Simulation summary

compound  symmetry  system  theory  remark  ΔE_sub [eV]
hexagonal GaP  -  Li on the Ga site (Li_Ga), substitution level 1/18  BEEF-vdW  doubtful  1.6
antiperovskite Ni3InN  -  Cd on the In site (Cd_In), substitution level 1/8  r2SCAN+SOC  -  0.1
rhombohedral MgCd2ZnTe4  R3m  P on the Te site (P_Te) (next to 1 Cd and 3 Zn), substitution level 1/16  HSE06  doubtful: it includes the strain energy of another functional's geometry  2.1
trigonal WMoSTe3  P3m1  Sb on the S site (Sb_S) (next to 3 Mo), substitution level 1/6  r2SCAN  doubtful: it includes the strain energy of another functional's geometry  1.7
trigonal SiC  P3m1  Cl on the C site (Cl_C) (site 2 of 5), substitution level 1/20  r2SCAN+D3(BJ)-ATM  doubtful: the cell, or its vacuum, may be too small for this result  4.7
rhombohedral MgCd5S2Se4  R3  Zn on the Cd site (Zn_Cd) (next to 1 S and 3 Se), substitution level 1/10  r2SCAN+D3(BJ)-ATM  -  -0.2
orthorhombic Ba2Pt3PdGa4  C222  Pb on the Ga site (Pb_Ga) (site 2 of 3), substitution level 1/12  r2SCAN  -  0.7
tetragonal SrAl2Te4  P4/nbm  Pb on the Al site (Pb_Al) (site 2 of 2), substitution level 1/8  WC  doubtful: it includes the strain energy of another functional's geometry  1.4
cubic Pt3In7  Im-3m  Sn on the Pt site (Sn_Pt), substitution level 1/12  rVV10  doubtful: it includes the strain energy of another functional's geometry  2.2
FeSi-type RuSi  P213  Br substituting for Ru, 1 in 16  SCAN  doubtful: it includes the strain energy of another functional's geometry  6.3
PtN2  Pa-3  Cr substituting for Pt, 1 in 8  r2SCAN  -  -1.3
tetragonal HgFeC4N4S4  I-4  Se on the S site (Se_S), substitution level 1/8  r2SCAN  doubtful: it includes the strain energy of another functional's geometry  0.3